Computed values

We ran hybrid DFT (HSE06) on rock-salt ScS [Fm-3m] and found that its density of electronic states g(E) within roughly 0.4 eV on either side of the Fermi level is 0.441 states/eV per atom.

When monoclinic VKS2O8 [C2/m] is calculated with DFT (PBEsol), the density of electronic states g(E) within roughly 0.4 eV on either side of the Fermi level is 0.272 states/eV per atom, the spin polarization around the Fermi energy is 100 % and the largest atomic spin magnetic moment is 1.621 μ_B.

We ran hybrid DFT (HSE06) on rhombohedral InNi3C [R-3m] and found that its density of electronic states g(E) within roughly 0.4 eV on either side of the Fermi level is 0.312 states/eV per atom.

When the neutral In vacancy (V_In) (site 1 of 4) in tetragonal BiSn2In9 [P4/mmm] (24 atoms per supercell) is calculated with r²SCAN+D3(BJ)-ATM, the density of electronic states g(E) within roughly 0.4 eV on either side of the Fermi level is 0.514 states/eV per atom.